Computed values

Ag₂SnSe₃ [Cmc2₁]
functional: r2SCAN+rVV10
calculated lowest direct bandgap including spin-orbit interaction: 0.12 eV

Sc₂Pd₂BiSb [Pm]
functional: r²SCAN
calculated lowest direct bandgap including spin-orbit interaction: 0.21 eV

Tl₂BiF₅ [Immm]
functional: r²SCAN
calculated lowest direct bandgap including spin-orbit interaction: 3.27 eV

SrZnSnSe₄ [Ama2]
functional: r2SCAN+rVV10
calculated lowest direct bandgap including spin-orbit interaction: 2.10 eV

K₂BaHgF₆ [P2₁/c]
functional: r²SCAN
calculated lowest direct bandgap including spin-orbit interaction: 3.96 eV

WMo₃Se₂S₆ [P3m1]
functional: r2SCAN+rVV10
calculated lowest direct bandgap including spin-orbit interaction: 0.89 eV

Ca₃PtP₂ [Pnma]
functional: r²SCAN
calculated lowest direct bandgap including spin-orbit interaction: 0.20 eV

Ag14Sn2Te9 [P-1]
functional: r2SCAN+rVV10
calculated lowest direct bandgap including spin-orbit interaction: 0.46 eV